Calculated properties

rigid-ion Morse (force field) run on 2H-CuScO2 (space group P63/mmc), (11-20) surface, 8.1 Å film finished: γ_surf = 1.19 J/m2
r²SCAN run on TlBi2(11-20) surface (space group P6/mmm), film 11.5 angstroms in thickness (remark: doubtful: it includes the strain energy of another functional's geometry) finished: γ_surf = 0.21 J/m2
PBE+D3(BJ) run on BeAlB(110) surface (space group F-43m), film 8.7 angstroms in thickness (remark: doubtful: it includes the strain energy of another functional's geometry) finished: γ_surf = 2.30 J/m2
vdW-DF-C09 run on Al2PAs(11-20) surface (space group P3m1), film 5.9 angstroms in thickness (remark: doubtful: it includes the strain energy of another functional's geometry) finished: γ_surf = 1.04 J/m2
PBE+D3 run on Zn2STe(11-20) surface (space group P3m1), film 8.1 angstroms in thickness (remark: doubtful: it includes the strain energy of another functional's geometry) finished: γ_surf = 0.33 J/m2
MACE-MPA-0 (machine-learned potential) run on CrB-type nickel monoboride(001) surface, film 10.4 angstroms in thickness finished: γ_surf = 2.83 J/m2
PBE run on alpha-cristobalite silicon dioxide(001) surface (space group P4_12_12), film 10.6 angstroms in thickness finished: γ_surf = 1.90 J/m2 [expt.: SiO2 (phase not stated): mean surface energy = 0.307 J/m² (silica)]
PBEsol run on CoPd(11-20) surface (space group P-6m2), film 5.3 angstroms in thickness finished: γ_surf = 2.13 J/m2
PET-OMAD-S (machine-learned potential) run on CdHgZn2S4(11-20) surface (space group P3m1), film 7.9 angstroms in thickness finished: γ_surf = 0.30 J/m2
PET-OMat-S (machine-learned potential) run on D019 MoCo3(10-10) surface, film 13.3 angstroms in thickness finished: γ_surf = 2.83 J/m2
PET-MAD-S 1.6+D3(BJ) (machine-learned potential) run on InGa2As3 (space group Imm2), (100) surface, 4.1 Å film finished: γ_surf = 0.63 J/m2
vdW-DF-C09 run on TiNbCN (space group R3m), (11-20) surface, 6.2 Å film (remark: doubtful: it includes the strain energy of another functional's geometry) finished: γ_surf = 3.48 J/m2
PBE run on IrCo6(100) surface (space group C2/m), film 12.4 angstroms in thickness (remark: doubtful: it includes the strain energy of another functional's geometry) finished: γ_surf = 2.54 J/m2
WC run on hexagonal zinc(II) selenide(11-20) surface, film 8.0 angstroms in thickness (remark: doubtful: it includes the strain energy of another functional's geometry) finished: γ_surf = 0.42 J/m2 [expt.: ZnSe (F-43m): surface energy = 0.6 J/m² ((110) face, fracture energy, fracture experiments)]
PBE run on cubic gallium antimonide(110) surface, film 6.6 angstroms in thickness finished: γ_surf = 0.47 J/m2
PBEsol run on bcc tantalum metal(111) surface, film 13.3 angstroms in thickness finished: γ_surf = 3.01 J/m2 [expt.: Ta (bcc, Im-3m): mean surface energy = 2.8 J/m²]